Re(0001) at a terrace loading of 5.7 Cl/nm², etch step *ReCl4 + *Cl → ReCl5(g) (the Re is an adatom, and takes Cl from the terrace), cell area 1.05 nm²; RPBE//r2SCAN+rVV10 (remark: not checked against measurements; a structure isn't fully relaxed; the saddle may be that of another motion); activation energy of the reverse reaction, measured from the adsorbed products: 0.25 eV
Hf0.5Zr0.5O2:Mg (Pca2₁, 6.25% cation-site substitution, 3.12% of O sites vacant for charge balance), fully relaxed, one Hf15Zr15Mg2O62 SQS, uniform shift-across (SA) switching path through Pbcm, O passing through the cation planes; r²SCAN (remark: not checked against measurements); switching barrier Eb: 166.5 meV per formula unit; total energy change on polarization reversal with the dopant configuration frozen: 18.8 meV per formula unit; Ps along c (ΔP/2): 70.0 μC/cm2
reaction Rh(C2H4)(Cp)* → Rh(C2H4)* + (Cp)* on Rh(111); optB88-vdW//rev-vdW-DF2 (remark: this method puts whole depositions too far uphill); reaction energy at infinite separation of the adsorbed species: -0.39 eV
otherwise adsorbate-free Si(001)-(2×1), reaction SbH* → Sb* + H* (decomposition of an adsorbed fragment; the group's H moves to a surface Si atom that is two bonds from its site) bridging the two atoms of one dimer (Si and Si), surface supercell of 2.36 nm²; r2SCAN+rVV10; H-Si bond length of the newly formed bond in the product: 1.49 Å
thermal ALD of RhSi on Si-terminated MnP-type RhSi(011) (axes b < a < c) from RhCl3, then Si2H6, doses: 10 Pa for 2 s then 100 Pa for 10 s, with 5 s purges; a mean-field microkinetic model on rev-vdW-DF2 (worse than guessing on published processes) (remark: this model missed its lab check; growth from the precursor alone may be false; some by-products' volatility is assumed; saturation is unsure, as dense layers rebuild the surface; by-products leave only because the model's crowding weakens their binding; unlimited, CVD-like growth from an endless supply of gas; the amount may depend on the film's assumed reach; growth may be false, as a reactant would probably just condense); net GPC (Rh, 200 °C): 26 atoms/nm²; net GPC (Si, 200 °C): 35 atoms/nm²
amorphous In-Ga-Zn oxide (In:Ga:Zn = 4:2:3), Zn atom (bonded to 4 O at 1.89 to 2.09 Å), defect-free, quenched sample 6; r2SCAN with semicore states (remark: such values missed their lab check; a learned potential made the glass); ⁶⁷Zn NQCC (C_Q): 19.4 MHz
an adatom of H on free-standing monolayer InSe; dielectric-dependent range-separated hybrid r2SCAN; q at EF = E_VBM + Eg/2: 1 e; highest stable charge state: 1 e; smallest stable q (signed): -1 e
Zn(iPr-amd) adsorbed on Cu(111), iPr-amd: N,N'-diisopropylacetamidinate; optB88-vdW//rev-vdW-DF2 (remark: the same calculation in rev-vdW-DF2 missed its lab check); energy of formation from Zn(s), CH4(g), NH3(g) and H2(g): 5.37 eV
Si2Cl6 adsorbed on the (10-12) facet of NbSi2 with Si as the terminating layer; rev-vdW-DF2; Cl–Si bond distance in the adsorbate: 2.05 Å; r(Si–Si) within the adsorbate: 2.37 Å
dehydrated amorphous SiO2 with strained, exposed Si sites and 1.4 free OH/nm², surface Si atom (bonded to 3 O, and to O of the adsorbate; 3.1 Å below the adsorbate-free surface's top heavy atom) beside reacted MeCHO (inserted into a surface Si-O bond), surface coverage 0.69 nm⁻²; PBEsol ΔSCF on r2SCAN+rVV10 geometries (remark: its lab check passed, but had no case like this; one small patch, and a learned potential made the glass; the surface is metastable, as it has a lower form; other products may be lower); Si 2p3/2 binding energy (referenced to the vacuum level of the adsorbate-free surface, calibrated to one measured line): 108.47 eV; silicon 2p3/2 core-electron binding energy shift (ΔCEBE) from the same level in the substrate: -0.10 eV
RuAl(110)-supported Ir_6 cluster (bare support), without surface reaction; GGA-PBEsol (remark: the same calculation in r2SCAN+rVV10 missed its lab check; a larger cell may hold a lower, longer shape); energy of the heaped or upright form less the flat-lying form: 1.12 eV
gas-phase dissociative electron attachment e⁻ + MgEt(OH) → Mg(OH) + C2H5⁻; r2SCAN-D4//ωB97X-D3(BJ) (remark: not checked against measurements); Eth (thermochemical, 0 K): 2.53 eV
gas-phase DEA reaction GeFI3 + e⁻ → GeFI2 + I⁻; CCSD(T)//ωB97X-D3(BJ) (remark: not checked against measurements); Eth (thermochemical, 0 K): -0.54 eV
isolated neutral As–Au atom pair, b = 0 trajectory on the lowest electronic state found, as a function of relative translational energy; scalar-relativistic CCSD(T) (remark: not checked against measurements); turning-point distance for a collision energy of 1000 eV: 0.685 Å; turning-point distance for a collision energy of 3000 eV: 0.505 Å
BMe3 adsorbed on amorphous HfO2 with 6.7 OH per nm², molecularly adsorbed at 0.84 per nm²; r2SCAN+rVV10 (remark: one small patch, and a learned potential made the glass); d_min(B_ads-O_surf): 1.65 Å; largest-magnitude change in B-C bond length on adsorption (signed): 0.051 Å
surface step SiCl2OC(CH3)(CHC(CH3)(O))* → acac* + SiCl2* on the Co/Si-terminated CoSi(100) surface, acac: acetylacetonate; r2SCAN+rVV10//rev-vdW-DF2 (remark: not checked against measurements; the slab's lower magnetic state isn't used); reaction energy at infinite separation of the adsorbed species: 0.59 eV
the aqueous oxidation of the Ge-Si bond of GeH2(SiH3)-SiH3 (a cluster model of SiGe) by H2SO5, 3 further explicit waters, etchant at 1 mol/L, its parts already together, one-step oxidation; r2SCAN-D4/SMD//B3LYP-D4 (remark: this method missed its lab check; the change with temperature is unreliable; ωB97M-V's barriers for Ge and SiGe are far above those from measured etch rates); log10 of the reaction rate per bond in 1/s from the Eyring equation at 80 °C with the preassociated etchant complex at 1 M: -0.1; log10 of the reaction rate per bond in 1/s from the Eyring equation at 130 °C with the preassociated etchant complex at 1 M: 0.5
isolated neutral H–Cs atom pair, b = 0 trajectory on the lowest electronic state found, as a function of relative translational energy; scalar-relativistic r2SCAN (remark: not checked against measurements); turning-point distance for a collision energy of 1000 eV: 0.214 Å; turning-point distance for a collision energy of 3000 eV: 0.1138 Å
the gas-phase reaction MoCl4 + H2 → MoHCl3 + HCl; ωB97M-V//PBE0-D3(BJ) (remark: not checked against measurements; oxidative addition wasn't searched); apparent enthalpy barrier of the single step at 298 K, relative to infinitely separated reactants: 129.6 kJ mol⁻¹; one-step Gibbs activation energy at 298 K and 1 bar with respect to the free reactants: 160 kJ mol⁻¹; one-step Gibbs activation energy at 500 K and 1 bar with respect to the free reactants: 181 kJ mol⁻¹; one-step Gibbs activation energy at 700 K and 1 bar with respect to the free reactants: 203 kJ mol⁻¹
the aqueous equilibrium [Bi(HO2)2(H2O)4]⁺ + HO2⁻ ⇌ [Bi(HO2)2(H2O2)(OH)] + 3 H2O, ligand, in any protonation state: peroxide; LC-ωPBE-D3(BJ)/SMD//B3LYP-D4 with no outer waters (remark: the same calculation in ωB97M-V/SMD missed its lab check; the method's mean absolute error on like measurements is 8.8 log units); log K for binding at 25 °C: 19.3
amorphous Si3N4 with 4.3 NH2 and 4.3 NH per nm², reaction [C5H7O2]* + Ru(PhEt)(Et-chd) → [C5H7O2]Ru(PhEt)* + Et-chd (Ru(PhEt)(Et-chd) = (1-ethyl-1,4-cyclohexadiene)(ethylbenzene)ruthenium) at a full inhibitor layer of acetylacetone (enol) (bound by Hacac + NH2* → C5H7O2* + NH3; 3.4 per nm²), less one molecule per cell,, 1.16 nm² cell, gas at 10 Pa; transition-state theory on rev-vdW-DF2//r2SCAN+rVV10 (remark: not checked against measurements; its edge-sharing tetrahedra may be unusually reactive; no saddle was found; one patch of a glass that a learned potential made; the products lie above the transition state; the slab has a lower form; with estimated vibrations); log10 of the net rate per site in s⁻¹ at 150 °C, ignoring competing reactions: -21.5; log10 of the net rate per site in s⁻¹ at 250 °C, ignoring competing reactions: -16.5; log10 of the net rate per site in s⁻¹ at 350 °C, ignoring competing reactions: -13.1
gaseous c-C5HF7, name: 1,3,3,4,4,5,5-heptafluorocyclopentene; PBE0-D3(BJ)//ωB97X-D3(BJ) (remark: not checked against measurements); vertical photodetachment energy of the anion: 1.90 eV
the aqueous oxidation of the Si-Si bond of Si(OH)3-SiH3 (a cluster model of silicon) by peracetic acid, 3 further explicit waters, etchant at 1 mol/L, multistep oxidation; ωB97M-V/SMD//B3LYP-D4 (remark: this method missed its lab check); Gibbs free energy barrier at 25 °C (largest rise from the reactants or any preceding minimum): 83.9 kJ mol⁻¹; log₁₀(k_TST/s⁻¹) per bond (25 °C, [etchant] = 1 M): -1.9; base-10 logarithm of the second-order rate constant per bond in L/(mol·s) from the Eyring equation at 25 °C and infinite dilution: -1.9
MoO(NH)Cl3* dissociation to MoONCl3* and H* on the Mo/N termination of β-Mo2N(001); RPBE//rev-vdW-DF2 (remark: this method puts whole depositions too far uphill); reaction energy at infinite separation of the adsorbed species: 1.15 eV
InGaZnO4 in the amorphous state, O atom (bonded to 3 In and 1 Zn; 3.36 Å from the defect) at an O vacancy (charge +2; the missing O was bonded to 1 In and 2 Ga; nearest metals In at 2.1 Å, Ga at 2.6 Å, Ga at 2.7 Å, Ga at 2.8 Å and Zn at 3.0 Å); HSE06 on r2SCAN geometries (remark: such values missed their lab check; a learned potential made the glass; includes a lasting rearrangement of the glass); nuclear quadrupole coupling constant C_Q of ¹⁷O: -2.90 MHz
otherwise clean Ge(001)-2×1 at ε∥ = −3.0%, reaction Cl* + H* → HCl(g) (recombinative desorption) at neighbouring atoms of two dimers in one row (Ge-Cl and Ge-H), surface supercell of 2.41 nm²; r2SCAN+rVV10 (remark: not checked against measurements; a state with two lone dangling bonds may have a lower, spin-polarized form); ΔE_rxn (separated products): 1.72 eV; reaction energy ΔE before by-product desorption, products adsorbed: 1.29 eV; desorption energy of the gas-phase product: 0.43 eV
cubic indium monophosphide (F-43m, #216), V_P, charge +1, atom: P with 4 In at 2.52 to 2.59 Å, 4.2 Å from the defect; HSE06 ΔSCF on r2SCAN geometries (remark: such values missed their lab check, which had only other elements; one k-point can split like atoms by about 0.3 eV); P 2p XPS chemical shift relative to the defect-free host: 0.38 eV
WF6 adsorbed on bare Ru(0001), coverage 0.99 per nm², intact; r2SCAN+rVV10; d_min(W_ads-Ru_surf): 2.42 Å; d_min(F_ads-Ru_surf): 2.07 Å; largest-magnitude change in W-F bond length on adsorption (signed): 0.297 Å
amorphous Ga-Zn oxide (Ga:Zn = 2:1), Ga atom (neighbours O at 1.86, 1.88 and 1.91 Å; nearest metal Zn at 2.81 Å; 1.92 Å from the defect) with the most spin in its sphere at an O vacancy (charge +1; the missing O was bonded to 2 Ga and 1 Zn; nearest metals Ga at 1.9 Å, Zn at 2.3 Å, Ga at 2.4 Å, Ga at 2.9 Å and Ga at 3.3 Å); HSE06 on r2SCAN geometries (remark: a learned potential made the glass; this form is never the stable one in HSE06); Ns↑ − Ns↓ in the atom's PAW sphere: 0.136 electrons; p-projected spin density integrated over the atomic PAW sphere: 0.113 electrons; d-orbital spin population in the atom's PAW sphere: 0.008 electrons
three-step thermal ALD of Al3Ta with TaI5, Al(CH3)2Cl and H2 pulses, in that order, on Al-terminated Al3Ta(110), doses: 10 Pa for 2 s then 100 Pa for 10 s then 100 Pa for 10 s, with 5 s purges; a mean-field microkinetic model on optB88-vdW//rev-vdW-DF2 (worse than guessing on published processes) (remark: this model missed its lab check; growth from the precursor alone may be false; saturation is unsure, as dense layers rebuild the surface; self-limited growth, off the film's composition, with solid TaC favoured; the amount may depend on the film's assumed reach); net GPC (Al, 400 °C): 6.4 atoms/nm²; net GPC (Ta, 400 °C): 3.7 atoms/nm²
SiOC(CH3)(CHC(CH3)(O))(a) fragmentation to acac(a) + Si(a) on (111)-oriented molybdenum, acac: acetylacetonate; rev-vdW-DF2 (remark: not checked against measurements); reaction energy at infinite separation of the adsorbed species: -0.73 eV
amorphous indium-zinc oxide (1:3 In:Zn), O atom (neighbours Zn at 1.98 Å (which has 4 O), In at 2.06 Å (5 O), Zn at 2.07 Å (4 O), In at 2.17 Å (5 O); 3.47 Å from the defect) at an O vacancy (charge +2; the missing O was bonded to 1 In and 3 Zn; nearest metals Zn at 1.7 Å, In at 2.0 Å, Zn at 2.6 Å, Zn at 3.1 Å and Zn at 3.2 Å), 1 eV line broadening, absolute energy scale set by the measured peak of ZnO; r2SCAN with half a core hole (remark: such values missed their lab check; a learned potential made the glass); O K-edge XANES onset energy at σ = 0.25 Mb: 531.17 eV; normalized first moment of the O K-edge XAS spectrum over 528–548 eV: 538.97 eV; O K-edge XAS peak position (1st of 4 peaks): 534.4 eV; E_peak (O K-edge XAS, 2nd of 4 peaks): 537.1 eV; energy position of peak 3 of 4 in the O K-edge absorption spectrum: 542.5 eV; location of the 4th of 4 maxima in the O K-edge absorption cross-section: 545.2 eV